Calculated properties

Task: estimate the DFT (LDA) result for ordered PbSe0.5Te0.5 in Pmn21, #31 (remark: doubtful).
Answer: atomic volume 31 Å³/atom

Q: What does PET-MAD-S 1.6 (machine-learned potential) give for HgAlInS2Te2 in C2, #5?
A: The atomic volume is 30 Å³/atom.

Q: What does r2SCAN+rVV10 give for InSbS2 in R3m, #160?
A: The atomic volume is 26 Å³/atom.

Q: What does DFT-PBEsol give for Mn2AlSi in I4/mmm, #139 (spins alternating (110) planes)?
A: The atomic volume is 12 Å³/atom.

Q: What does vdW-DF2 give for NbFe2Si in Fm-3m?
A: The atomic volume is 13 Å³/atom.

Task: estimate the DFT-PBEsol result for Ba3FeTa2O9 in P-3m1, #164.
Answer: atomic volume 13 Å³/atom

Q: What does PET-OMAD-S (machine-learned potential) give for pyrochlore bismuth iridate (+0.75% biaxial strain in the (111) plane)?
A: The atomic volume is 13 Å³/atom.

Q: What does EAM (force field) give for Ta8Co3NiAl12 in R-3m, #166 (at 5 GPa) (remark: doubtful: it relaxed to a cell whose proportions differ from the given one's by over 8%)?
A: The atomic volume is 15 Å³/atom.

Task: estimate the DFT-PBEsol result for Cs4RbCuSb2 in R-3m (+2% uniaxial strain along [1-100]).
Answer: atomic volume 42 Å³/atom

Q: What does DFT-PBEsol give for Zn4AlGaO7 in P63/mmc, #194?
A: The atomic volume is 11 Å³/atom.

Task: estimate the r2SCAN+rVV10 result for CrBrI2 in Cmcm, #63 (remark: not the ground state).
Answer: atomic volume 33 Å³/atom

Task: estimate the PET-OMat-S (machine-learned potential) result for TiRhCoGa in F-43m, #216.
Answer: atomic volume 14 Å³/atom